Simulation summary

ZrRu2Sn (Fm-3m) / WC / density of states within about 0.2 eV of the Fermi level: 0.113 states/eV per atom
Ga<sub>4</sub>P<sub>3</sub>N (Pm-3m, #221) / LAK (remark: doubtful) / density of states within about 0.2 eV of the Fermi level: 0.447 states/eV per atom
Nb<sub>2</sub>Co<sub>3</sub>Cu (R-3m, #166) / HSE06 / density of states within about 0.2 eV of the Fermi level: 0.551 states/eV per atom
VMo<sub>2</sub>S<sub>4</sub> (C2/m, #12) / HSE06 / density of states within about 0.2 eV of the Fermi level: 0.137 states/eV per atom / spin polarisation near the Fermi level: 14.23 % / largest spin moment on one atom: 2.438 μB
Cr2PdTe6 (P-31m) / r²SCAN+rVV10 / density of states within about 0.2 eV of the Fermi level: 0.378 states/eV per atom / spin polarisation near the Fermi level: 20.65 % / largest spin moment on one atom: 3.104 μB
ZrTiSe<sub>3</sub>Te (Cm, #8) / r²SCAN+rVV10 / density of states within about 0.2 eV of the Fermi level: 0.175 states/eV per atom
Zr<sub>4</sub>HfSiN<sub>2</sub> (P-6m2, #187) / mBEEF / density of states within about 0.2 eV of the Fermi level: 0.573 states/eV per atom
LiO<sub>3</sub> (lithium ozonide) (Imm2, #44), strained +2.4% in shear between [010] and [100] / PBEsol / density of states within about 0.2 eV of the Fermi level: 0.189 states/eV per atom / mean Fermi velocity: 3.521 10⁵ m/s / energy relative to the unstrained cell: 0.511 meV/atom / shear stress: 0.731 GPa
Ti<sub>4</sub>SnC<sub>2</sub>Se (P-6m2, #187), under 10 GPa pressure / PBEsol / density of states within about 0.2 eV of the Fermi level: 0.398 states/eV per atom
NbSe<sub>2</sub> (niobium(IV) selenide) (P4<sub>2</sub>/mnm, #136) / HSE06 / density of states within about 0.2 eV of the Fermi level: 0.450 states/eV per atom
IrAu5 (Cmmm) / r2SCAN / density of states within about 0.2 eV of the Fermi level: 0.591 states/eV per atom
MgGa<sub>6</sub>Al (P4/mmm, #123), under 2.5 GPa pressure / HSEsol (remark: doubtful: the k-mesh, or the interpolation on it, may be too coarse) / density of states within about 0.2 eV of the Fermi level: 0.303 states/eV per atom